Calculated properties

Within r2SCAN+U shifted to the HSE06 gap, PaCo2K3O6 (C2/m, No. 12) is found to have an index of refraction at 589 nm for light polarized perpendicular to the ab-plane of 1.87, a refractive index at 589 nm for light polarized along b of 1.97 and a refractive index n along [100] at λ = 589 nm of 1.97.
Within DFT-r2SCAN, zinc-blende cadmium monoxide is found to have a band-gap shift per unit pressure of -2.4 meV/GPa, a computed dE_g/d ln V of 0.26 eV, a computed slope of the minimum direct gap vs. ln(V/V_0) of 0.26 eV and a bulk modulus of elasticity of 108 GPa. Experiment gives CdO (Fm-3m) a bulk modulus of 140 GPa.
Within DFT-r2SCAN, Y4PtSe2S (P2/m) is found to have a number of 4d electrons per yttrium atom in filled states of 2.1, a centroid of the occupied Y 4d PDOS (E_F = 0) of -3.22 eV, a number of 5d electrons per platinum atom in filled states of 8.9, a centroid of the occupied Pt 5d PDOS (E_F = 0) of -3.74 eV, a number of 4p electrons per selenium atom in filled states of 4.7 and a centroid of the occupied Se 4p PDOS (E_F = 0) of -4.60 eV.
Within DFT-r2SCAN, PdBiAgF6 (P4_2nm, No. 102) is found to have a magnitude of the Pd spin magnetic moment with spin-orbit coupling of 1.40 μ_B.
Ba2Ag4Zn3Ga (P-4m2) was studied in DFT-r2SCAN, where its unscreened plasma frequency equals 3.89 eV, its rms Fermi velocity ⟨v_F²⟩^(1/2) equals 5.15 ×10⁵ m/s, its ρ·λ equals 18.4 ×10⁻¹⁶ Ω m², its ω_p,min equals 3.29 eV, its maximum plasma frequency equals 4.17 eV and its ρλ product along the best axis equals 16.1 ×10⁻¹⁶ Ω m².
PrLaK2S4 (P2/m, No. 10) was studied in r2SCAN+rVV10 shifted to the HSE06 gap, where its static index of refraction (electronic only) equals 2.16, its optical dielectric constant equals 4.65, its optical constant n at 589 nm equals 2.26, its double refraction at long wavelengths equals 0.119, its birefringence at a wavelength of 589 nm equals 0.149 and its Abbe value equals 14.
Within DFT-r2SCAN, RuK3O5 (P3_121, No. 152) is found to have a first-neighbor distance r(Ru–O) of 1.76 Å and a first-neighbor distance r(K–O) of 2.61 Å.
ZnCs2SiO4 (Cmc2_1, No. 36) was studied in DFT-r2SCAN, where its average QTAIM charge of Cs equals 0.86 e, its average QTAIM charge of Zn equals 1.29 e, its average QTAIM charge of Si equals 3.29 e and its average QTAIM charge of O equals -1.58 e.
Cs3ScO3 (P21/c) was studied in r2SCAN+rVV10, where its ΔH_f equals -2.26 eV per atom.
Pt3Ge2Si2 (C2/m, No. 12) was studied in DFT-r2SCAN, where its interband ε_2 at 3 eV equals 13 and its interband ε_2 at 5 eV equals 8.7.
Within DFT-r2SCAN, Pt3Zn7 (C2/m) is found to have an unscreened plasma frequency of 6.83 eV, an rms Fermi velocity ⟨v_F²⟩^(1/2) of 9.29 ×10⁵ m/s, a ρ·λ of 10.3 ×10⁻¹⁶ Ω m², an ω_p,min of 6.37 eV, a maximum plasma frequency of 7.12 eV and a ρλ product along the best axis of 9.55 ×10⁻¹⁶ Ω m².
Within r2SCAN+rVV10, C23H13NO2 (P21/m) is found to have a m_e* along b of 4.3 m0 and an electron effective mass at 9° from the a axis of 23 m0.
Hf2ON2 (Cc, No. 9) was studied in r2SCAN shifted to the HSE06 gap, where its n at 589 nm along the indicatrix axis 60° from the crystallographic c axis equals 2.52, its refractive index at 589 nm for light polarized along b equals 2.67 and its refractive index n at 27° from [100] (λ = 589 nm) equals 2.68.
Within r2SCAN+rVV10, RbK2Te3 (Cmcm) is found to have an average QTAIM charge of Rb of 0.79 e, an average QTAIM charge of K of 0.79 e and an average QTAIM charge of Te of -0.79 e.
ZnLa5Si3 (P-62m, No. 189) was studied in DFT-r2SCAN, where its average QTAIM charge of La equals 1.20 e, its average QTAIM charge of Zn equals -0.60 e and its average QTAIM charge of Si equals -1.80 e.
Al7PdLa2 (P-4m2, No. 115) was studied in DFT-r2SCAN, where its hyperbolic bandwidth equals 0.00 eV and its interband ε_2 averaged over 800–2500 nm equals 48.
Ga2Zn2Cu5 (C2/m, No. 12) was studied in DFT-r2SCAN, where its ρλ along the worst axis equals 13.1 ×10⁻¹⁶ Ω m².
Within DFT-HSE06, HoNdGeCl2 (P3m1, No. 156) (remark: 4f levels left out) is found to have a computed bandgap energy of 0.39 eV.
SrCo2O4 (Pmmn) was studied in r2SCAN+U, where its rigidity modulus equals 71.2 GPa, its modulus of elasticity in tension equals 185 GPa, its Poisson's coefficient ν equals 0.30, its density equals 5.57 g/cm³, its bulk modulus of elasticity equals 156 GPa and its elastic anisotropy index Aᵁ equals 1.9.
Within DFT-HSE06, Gd2Hf2O5S2 (I4/mmm) is found to have a computed bandgap energy of 3.44 eV.
Cr4ZrSc (I-4m2, No. 119) was studied in DFT-r2SCAN, where its volume per atom equals 17.2 A^3/atom.
Au2P2Se6 (C2/m, No. 12) was studied in r2SCAN+rVV10, where its Re ε_r at 633 nm wavelength equals 7.5 and its imaginary part of the dielectric function at 633 nm equals 4.4.
Within DFT-r2SCAN, AgCu2Pd5 (I4/mmm, No. 139) is found to have a Re ε_r at 633 nm wavelength of -11 and an imaginary part of the dielectric function at 633 nm of 17.
Ti8O15 (P1, No. 1) was studied in DFT-HSE06, where its computed smallest direct gap equals 1.26 eV.